At the HSE06-D3(BJ)//r2SCAN+rVV10 with a ωB97M-V cluster correction level, the etch step (*O)3SiF + H2O(g) → (*O)2SiF(OH) + *OH (H2O breaking the Si-O back bond; biaxially strained by -2%) on α-cristobalite SiO2(101) slab terminated by 4.9 single Si–OH groups per nm² of surface (cell area 1.57 nm²) (remark: r2SCAN+rVV10 missed its lab check on barriers; a higher saddle may lie on the way) shows an intrinsic activation barrier (referenced to the adsorbed reactants) of 1.88 eV, a transition-state energy relative to the separated reactants of 1.23 eV and an energy barrier for the reverse reaction of 1.20 eV.
At the RPBE//r2SCAN+rVV10 level, the reaction SiHCl2* → SiHCl* + Cl* (decomposition of an adsorbed fragment; the group's Cl moves to a surface Ge atom that is three or more bonds from its site, and its Si atom bonds to a surface Ge atom that is two bonds from its site) at the two atoms of one dimer (Ge-SiHCl2 and Ge-H) on (001)-(2×1) surface of Si with a Ge surface layer one atom thick, clean away from the reaction site (2.36 nm² supercell) (remark: r2SCAN+rVV10 missed its lab check on barriers; the reference surface relaxed to a lower form) shows a forward reaction barrier, E_a,fwd of 0.88 eV.
At the rev-vdW-DF2//r2SCAN+rVV10 level, the etch step *NbO + *F → NbOF(g) (the Nb is an adatom, and takes F from the terrace) on Nb(110) whose terrace holds 0.8 F atoms per nm² (1.23 nm² supercell) (remark: not checked against measurements; a higher saddle may lie on the way; its electronic state is in doubt) shows a ΔE‡ of 0.32 eV.
According to HSE06-D3(BJ)//r2SCAN+rVV10 with a ωB97M-V cluster correction, the etch step (*Ge)GeH2F + HF(g) → *GeH + GeH2F2(g) (HF breaking the last Ge-Ge back bond) on H/Ge(111) at a coverage of one H on every top-layer Ge atom (cell area 1.25 nm²) (remark: r2SCAN+rVV10 missed its lab check on barriers) has an intrinsic activation barrier (referenced to the adsorbed reactants) of 1.98 eV, a transition-state energy relative to the separated reactants of 1.61 eV and a reverse barrier height measured from the adsorbed product state of 1.77 eV.
At the RPBE//r2SCAN+rVV10 level, the etch step CF3I(g) → CF2 (on 1 Al) + F (on 1 Al) + I (on 1 Al), where the CF2 is held only through its F, with no bond from its C to the surface (CF3I breaking its C-I bond) on AlN(10-10) (clean surface) (cell area 0.93 nm²) (remark: not checked against measurements) shows an intrinsic activation barrier (referenced to the adsorbed reactants) of 1.20 eV and a transition-state energy relative to the separated reactants of 0.71 eV.
According to RPBE//r2SCAN+rVV10, the reaction O-H* + Hf(NMe2)4 → O-Hf(NMe2)3* + HNMe2 (first ligand exchange) on hydroxylated wurtzite ZnO(10-10), with 3.0 terminal OH, 3.0 bridging OH and 3.0 H2O per nm² (1.34 nm² cell) (remark: r2SCAN+rVV10 missed its lab check on barriers; a barrierless path may exist) has a transition-state energy relative to the adsorbed state of -0.04 eV, a transition-state energy relative to the separated reactants of 0.92 eV and an activation energy of the reverse reaction starting from the adsorbed products of 0.34 eV.
At the HSE06-D3(BJ)//r2SCAN+rVV10 level, the reaction PH3(g) → PH2* + H* (dissociative adsorption) at the two atoms of one dimer (bare C and bare C) on diamond(001)-2×1 with H on all other surface sites (1.01 nm² supercell) (remark: r2SCAN+rVV10 missed its lab check on barriers; a lower path may exist) shows a transition-state energy relative to the adsorbed state of 0.34 eV, a transition-state energy relative to the separated reactants of 0.06 eV, an activation energy for the back reaction of 3.45 eV and an energetic span of the reaction path (largest rise from any state to a later one) of 0.34 eV.
According to r2SCAN+rVV10, the reaction Si-H* + SiH3(NiPr2) → Si-SiH3* + HNiPr2 (ligand exchange on a hydrogen-ended surface) on Si(110), with one H on each top Si atom (1.25 nm² cell) (remark: not checked against measurements) has a transition-state energy relative to the adsorbed state of 1.08 eV, a transition-state energy relative to the separated reactants of 0.64 eV, an activation energy of the reverse reaction starting from the adsorbed products of 0.86 eV and an overall barrier height, largest energy difference between any state and a later, higher one, counting desorption of 1.08 eV.
At the rev-vdW-DF2//r2SCAN+rVV10 level, the reaction O-H* + V(NMe2)4 → O-V(NMe2)3* + HNMe2 (first ligand exchange) on hydroxyl-covered α-Al2O3(0001) surface bearing 15.3 bridging OH groups nm⁻² (1.37 nm² supercell) (remark: r2SCAN+rVV10 missed its lab check on barriers) shows a transition-state energy relative to the adsorbed state of 1.15 eV, a transition-state energy relative to the separated reactants of 0.49 eV, an activation energy of the reverse reaction starting from the adsorbed products of 1.67 eV and an overall barrier height, largest energy difference between any state and a later, higher one, counting desorption of 1.15 eV.
According to RPBE//r2SCAN+rVV10, the reaction O-H* + O-Zr(C5H5)(NMe2)2* → (O)2Zr(C5H5)(NMe2)* + HNMe2 (later ligand exchange; following O-H* + ZrCp(NMe2)3 → O-Zr(C5H5)(NMe2)2* + HNMe2; the grafted Zr is bonded to two O of the surface) on hydroxylated monoclinic HfO2(-111) with 2.3 terminal and 2.3 bridging OH/nm² (1.31 nm² supercell) (remark: r2SCAN+rVV10 missed its lab check on barriers; a higher saddle may lie on the way) has a forward reaction barrier, E_a,fwd of 0.99 eV, an activation energy of the reverse reaction starting from the adsorbed products of 0.58 eV and an overall barrier height, largest energy difference between any state and a later, higher one, counting desorption of 0.99 eV.
At the r2SCAN+rVV10 level, the reaction Si-O + H2 → Si-H + H-O of one molecule with one Si-O bond in Hf2Si2O5N2 with an amorphous structure (one 1.61 Å Si–O bond chosen for a low transition state, attacked Si bonded to 3 O and 1 N, leaving O bonded to 1 Si and 1 Hf at 97° to the bond) (remark: barely checked against measurements; a learned potential made the glass; other bonds change too; probably about 0.2 eV too low, to judge by coupled cluster on molecules; the search is unsure in glasses with a metal; includes the molecule's move from another atom, where it may react more easily; the attacked bond doesn't fully break; a higher saddle may lie on the way) shows an activation energy E_a from the lowest-energy pre-reaction state at the bond of 0.79 eV.
At the r2SCAN+rVV10 level, the ligand transfer F* + SOCl2 → Cl* + SOFCl, which hands Cl to a top Mg atom (originally bonded to 5 F) on MgF2(110) (1.58 nm² cell) (remark: this method missed its lab check on barriers; a lower path may exist) shows a ΔE‡ relative to the adsorbed state of 1.18 eV, a transition-state energy relative to the separated reactants of 0.03 eV and an E_a,rev (from the adsorbed products) of 0.08 eV.
At the HSE06-D3(BJ)//r2SCAN+rVV10 with a ωB97M-V cluster correction level, the reaction N-SiI3* + NH3 → N-SiI2(NH2)* + HI (co-reactant's ligand exchange; following N-H* + SiI4 → N-SiI3* + HI; the grafted Si is bonded to one NH of the surface) on β-Si3N4(0001) functionalized with 6.0 NH2 and 6.0 NH per square nanometer (cell area 1.50 nm²) (remark: r2SCAN+rVV10 missed its lab check on barriers) shows a transition-state energy above the adsorbed reactants of 0.56 eV, a transition-state energy relative to the separated reactants of 0.15 eV, a backward barrier from an intermediate of 0.87 eV and a largest energy rise from any state to any later state along the reaction coordinate, including product desorption of 0.88 eV.
At the r2SCAN+rVV10 level, the reaction S-S + HCl → S-Cl + H-S of one molecule with one S-S bond in amorphous GeS2 (at the bond with the lowest transition state found) (remark: barely checked against measurements; a learned potential made the glass; probably about 0.2 eV too low, to judge by coupled cluster on molecules; the molecule may have easier ways to react; a higher saddle may lie on the way) shows an activation energy E_a from the lowest-energy pre-reaction state at the bond of 1.23 eV.
According to rev-vdW-DF2//r2SCAN+rVV10, the etch step *TaBr + *Br → TaBr2(g) (the Ta is an adatom, and takes Br from the terrace) on Ta(110) whose terrace holds 3.3 Br atoms per nm² (1.23 nm² supercell) (remark: not checked against measurements; its electronic state is in doubt; the saddle may be that of another motion) has a ΔE‡ of 0.49 eV and an E_a,rev (from the adsorbed products) of 0.14 eV.
According to PBE0-D3(BJ) on r2SCAN+rVV10 geometries, the reaction Y-O + NH3 → Y-NH2 + H-O of one molecule with one Y-O bond in Y2O3 with an amorphous structure (breaking one 2.19 Å bond, chosen for its low saddle-point energy, between an attacked Y with 6 O ligands and a leaving O linking 3 Y at 113° and 124° to the bond) (remark: barely checked against measurements; a learned potential made the glass; other bonds change too; probably about 0.2 eV too low, to judge by coupled cluster on molecules; the search is unsure in glasses with a metal; the attacked bond doesn't fully break) has an activation energy E_a from the lowest-energy pre-reaction state at the bond of 0.26 eV.
According to RPBE//r2SCAN+rVV10, the etch step CHF3(g) → CF2 (near the surface, with no covalent bond to it) + F (on 2 Ga) + H (on 1 O) (CHF3 breaking its C-F bond) on clean (010)-oriented β-Ga2O3 surface (cell area 1.37 nm²) (remark: not checked against measurements; other bonds change too; the surface is metastable, as it has a lower form) has an intrinsic activation barrier (referenced to the adsorbed reactants) of 0.83 eV, a transition-state energy relative to the separated reactants of 0.84 eV and an energy barrier for the reverse reaction of 0.38 eV.
According to ωB97M-V//r2SCAN+rVV10, the ligand transfer F* + HBr → Br* + HF, which hands Br to a top La atom (originally bonded to 9 F) on LaF3 surface with (0001) orientation (1.33 nm² supercell) (remark: r2SCAN+rVV10 missed its lab check on barriers; a lower path may exist) has a ΔE‡ relative to the adsorbed state of 0.06 eV, a transition-state energy relative to the separated reactants of -0.37 eV and an E_a,rev (from the adsorbed products) of 0.43 eV.
According to HSE06-D3(BJ)//r2SCAN+rVV10, the etch step *TiF + *O + HF(g) + H2O(g) → *TiF-F + *O-H + H2O(g), where F is shared with Ti (HF splitting its H-F bond over TiF and O, with H2O as the proton's relay) on fluorinated TiO2 anatase (101), 5.2 terminal and 5.2 bridging F atoms per nm² (at a site with one Ti that starts bonded to O at 1.86, O at 1.93, O at 1.93, O at 1.96, O at 2.00 and F at 1.98 Å, 1.16 nm² cell) (remark: not checked against measurements; a barrierless path may exist; a higher saddle may lie on the way; the saddle covers only a later part of the step) has an energy barrier measured from the path's initial state of 0.73 eV, a transition-state energy relative to the separated reactants of 0.00 eV and an overall activation barrier including desorption (largest uphill energy difference from any state to a later one) of 1.42 eV.
According to rev-vdW-DF2//r2SCAN+rVV10, the reaction CoCp2 → Co(C5H5)* + C5H5* (dissociative adsorption) on bare TiN film surface, (100) orientation (1.16 nm² supercell) (remark: r2SCAN+rVV10 missed its lab check on barriers; its electronic state is in doubt) has a transition-state energy relative to the adsorbed state of 0.86 eV, a transition-state energy relative to the separated reactants of 0.07 eV, an activation energy for the back reaction of 1.90 eV and an energetic span of the reaction path (largest rise from any state to a later one) of 0.86 eV.